DFT results

## LaPtGe2 (space group Cmcm), +2.4% uniaxial strain along [010]
r²SCAN results
longest Ge bond length in the first coordination shell: 2.552 angstrom
average transverse strain: -0.860 %

## Zr₃Ni₄Si₃Ge (space group Imm2, No. 44), -1% biaxial strain in the (001) plane
r²SCAN results
longest Ge bond length in the first coordination shell: 2.810 angstrom
ε_⊥ (normal to the (001) plane): 0.700 %

## tin germanide SnGe₅ (space group Cm, No. 8), at 0.5 GPa
r²SCAN results
longest Ge bond length in the first coordination shell: 2.624 angstrom

## titanium platinum germanide TiPtGe₂ (space group Pmc2₁, No. 26), +1.5% uniaxial strain along [010]
GGA-PBEsol results
longest Ge bond length in the first coordination shell: 2.856 angstrom
average transverse strain: -0.715 %

## Ba₃Sr₃Pb₂SbGe₃ (space group C2, No. 5), +1% biaxial strain in the (010) plane
r²SCAN results
longest Ge bond length in the first coordination shell: 2.917 angstrom
ε_⊥ (normal to the (010) plane): -0.619 %

## zirconium nickel germanide Zr₃Ni₄Ge₄ (space group Immm, No. 71), +2.4% biaxial strain in the (001) plane
r²SCAN results
longest Ge bond length in the first coordination shell: 2.905 angstrom
ε_⊥ (normal to the (001) plane): -1.354 %

## Sn3Ge7Si2 (space group Cm), +1% biaxial strain in the (010) plane
r²SCAN results
longest Ge bond length in the first coordination shell: 2.678 angstrom
ε_⊥ (normal to the (010) plane): -0.460 %

## GeSe₃ (space group P2₁/m, No. 11), -1.6% biaxial strain in the (001) plane
r²SCAN+rVV10 results
longest Ge bond length in the first coordination shell: 2.996 angstrom

## Cu₄Hg₂SiGeS₄Se₄ (space group P1, No. 1), at 2 GPa
HSE results
longest Ge bond length in the first coordination shell: 2.356 angstrom
change in cell volume: -2.811 %

## NiGe2 (space group Cmce), +2% biaxial strain in the (010) plane
r²SCAN results
longest Ge bond length in the first coordination shell: 3.113 angstrom
ε_⊥ (normal to the (010) plane): -1.315 %

## CH₃GeNO (space group Pnma, No. 62)
HSE06+D3 results
longest Ge bond length in the first coordination shell: 1.516 angstrom

## iridium palladium germanide IrPd₂Ge₄ (space group P1̄, No. 2), -2% uniaxial strain along [001]
r²SCAN results
longest Ge bond length in the first coordination shell: 2.647 angstrom
average transverse strain: 0.956 %

## Ti₂MoGe₂Si₄ (space group C222, No. 21), -0.75% biaxial strain in the (100) plane
r²SCAN results
longest Ge bond length in the first coordination shell: 2.751 angstrom
ε_⊥ (normal to the (100) plane): 0.271 %

## lutetium scandium germanide Lu₃ScGe₄ (space group Cm, No. 8), +2% biaxial strain in the (010) plane
r²SCAN results
longest Ge bond length in the first coordination shell: 3.212 angstrom
ε_⊥ (normal to the (010) plane): -1.091 %

## Mg₂CdGeS₄ (space group Cm, No. 8)
r²SCAN+rVV10 results
longest Ge bond length in the first coordination shell: 2.951 angstrom

## zirconium platinum germanide ZrPtGe (space group Pnma, No. 62)
r²SCAN results
longest Ge bond length in the first coordination shell: 2.897 angstrom

## Y3Ge7 (space group Cmmm), +1.2% biaxial strain in the (001) plane
r²SCAN results
longest Ge bond length in the first coordination shell: 3.110 angstrom
ε_⊥ (normal to the (001) plane): -0.978 %

## SnSi4Ge4C (space group Cm), +0.75% biaxial strain in the (100) plane
r²SCAN results
longest Ge bond length in the first coordination shell: 2.632 angstrom
ε_⊥ (normal to the (100) plane): -0.306 %

## Ge5Si7C4 (space group Pm), -1% uniaxial strain along [001]
r²SCAN results
longest Ge bond length in the first coordination shell: 2.384 angstrom
average transverse strain: 0.251 %

## CoPtIr₂Ge₂Si₆ (space group Pm, No. 6), -3% biaxial strain in the (001) plane
r²SCAN results
longest Ge bond length in the first coordination shell: 3.169 angstrom
ε_⊥ (normal to the (001) plane): 4.866 %